First-principles data

| compound | space group | case | theory | remark | result |
|---|---|---|---|---|---|
| Ni3AgAl4 (110) | No. 123 | 6.1 Å thick | r2SCAN+rVV10 | doubtful | DOS near E_F (about ±0.2 eV) 0.416 states/eV per atom |
| V4GaC3 | P63/mmc | B substituting for C (site 1 of 2), 16.7% B | DFT-HSE06 | - | DOS near E_F (about ±0.4 eV) 0.286 states/eV per atom |
| Pt12Pd3Ga | No. 123 | neutral point defect V_{Pd} (site 1 of 2), 32-site supercell | vdW-DF2 | - | DOS near E_F (about ±0.4 eV) 1.163 states/eV per atom |
| Mn10B4GaGe | No. 97 | - | PET-OMat-S (machine-learned potential) | - | formation enthalpy -0.31 eV per atom |